First-principles data

The (11$\bar{2}$0) surface of Pt$_2$NiAgAl$_6$ [P3m1] (t$_{film}$ = 8.4 Å) was studied in HSE06, where its calculated band gap equals 0.00 eV. Within r²SCAN+rVV10, the (10-10) surface of Ti3Cu4Ge2 [P-62m] (10.6 Å film) is found to have a work function of 3.75 eV. The (001) surface of Y2AgSe [Cmcm] (8.3 Å film) was studied in r2SCAN, where its density of states within about 0.2 eV of the Fermi level equals 0.667 states/eV per atom. The (001) surface of HfPdAu$_2$ [Pmmn] (t$_{film}$ = 20.0 Å) was studied in PBEsol, where its density of states within about 0.2 eV of the Fermi level equals 0.506 states/eV per atom. Within r2SCAN, a neutral Pd-on-Pt antisite in Sc5PtPd2 [Fmmm] (32-atom cell) is found to have a density of states within about 0.4 eV of the Fermi level of 1.036 states/eV per atom. Fe$_5$Al$_6$ [C2/m] was studied in AM05, where its density of states within about 0.4 eV of the Fermi level equals 0.895 states/eV per atom, its spin polarisation near the Fermi level equals -42.21 % and its largest spin moment on one atom equals 1.780 μB. Within PBEsol, the (11$\bar{2}$0) surface of AuPd$_2$InSn$_2$ [P$\bar{3}$m1] (t$_{film}$ = 9.1 Å) is found to have a work function of 4.62 eV. A neutral chlorine monovacancy (V$_{\mathrm{Cl}}$) in LiCl (lithium chloride) [P6$_3$/mmc] (periodic cell with 48 atoms) was studied in HLE16, where its net spin moment of the cell equals 1.012 μB and its largest spin moment on one atom equals 0.011 μB. Within r2SCAN, La$_4$Au$_3$Pb [Pmm2] is found to have a volume of 29.4 Å³/atom. A substitutional germanium impurity at the aluminum site (Ge$_{\mathrm{Al}}$) in Ti$_5$Al$_2$C$_3$ MAX phase (1 in every 8 substituted) was studied in HSE06, where its substitution energy equals -0.53 eV. Ni$_{15}$In$_4$Sn [P4/mmm] was studied in PBEsol, where its elastic constant C13 equals 152.1 GPa, its elastic constant C33 equals 237.9 GPa, its elastic constant C44 equals 108.2 GPa, its largest spin moment on one atom equals 0.253 μB and its Poisson's ratio (Hill average) equals 0.319. The (001) surface of Ca$_2$SiO$_4$ (C2S) [C2/c] (t$_{film}$ = 11.9 Å) was studied in HSE06, where its calculated smallest direct gap equals 5.537 eV. Within HSE06, Zr$_2$PtSi$_2$ [P4/mbm] is found to have a calculated band gap of 0.00 eV. Within HSE06, Sc substituting for Ru in RuO2 [Pa-3] (1 in 8) is found to have a density of states within about 0.4 eV of the Fermi level of 0.271 states/eV per atom. Within LDA, a substitutional tellurium impurity at the phosphorus site (Te$_{\mathrm{P}}$) in Al$_4$N$_3$P [P3m1] (1 in every 4 substituted) is found to have a density of states within about 0.4 eV of the Fermi level of 0.107 states/eV per atom. Within r²SCAN+D3(BJ), Zr2O2TeS [Cm] (remark: doubtful: the gap is so narrow that the bands may be inverted) is found to have a mean electron mass of 0.96 m_e. Within HSE06+D3(BJ), As4SO3 [P1] (remark: doubtful: the cell and its end members may not have kept one structure) is found to have an energy of mixing from AsS and AsO in the C2/m structure of 35.41 meV/atom. Within mBEEF, a neutral indium monovacancy (V$_{\mathrm{In}}$) in AuAg$_5$In$_2$ [Pbam] (periodic cell with 32 atoms) is found to have a density of states within about 0.4 eV of the Fermi level of 0.281 states/eV per atom. A substitutional bismuth impurity at the manganese site (Bi$_{\mathrm{Mn}}$) in Cs$_2$MnSnTe$_4$ [P$\bar{1}$] (1 in every 4 substituted) was studied in HSE06 (remark: doubtful: the moment doesn't fit the electron count, so bands are partly filled on this k-mesh), where its calculated widest gap near the Fermi level equals 1.237 eV, its calculated gap between filled and empty levels equals 0.000 eV, its net spin moment of the cell equals 15 μB and its largest spin moment on one atom equals 4.618 μB. Within PET-OMAD-S (machine-learned potential), the (110) surface of ZrTa3Ga2 [Fmm2] (8.9 Å film) is found to have a surface energy of 2.18 J/m2. Within HSE06, the (10$\bar{1}$1) surface of Rh$_2$Ni$_3$ [R$\bar{3}$m] (t$_{film}$ = 4.5 Å) (remark: doubtful: it includes the strain energy of another functional's geometry) is found to have a surface energy of 2.12 J/m2. Within PBEsol, the (110) surface of Hf$_3$Cu [P4/mmm] (t$_{film}$ = 6.6 Å) is found to have a surface energy of 1.98 J/m2. Within HSE06, the (11$\bar{2}$0) surface of NiCu$_3$ [P$\bar{6}$m2] (t$_{film}$ = 7.5 Å) is found to have a calculated band gap of 0.00 eV. Measurements on bulk Cu0.75Ni0.25 (alloy, Fm-3m) find a band gap of 0 eV (metallic, no gap). Within r²SCAN+rVV10, a neutral oxygen monovacancy (V$_{\mathrm{O}}$) (site 1 of 3) in BaMnO$_3$ (barium manganese trioxide) [R3m] (30-atom cell, μ$_i$ = μ$_i$(pure element)) is found to have a defect formation energy of 3.65 eV.